Computed values

1. Al2CoPt2MnTi2 (P-4m2): GGA-PBEsol V/N 13.5 A^3/atom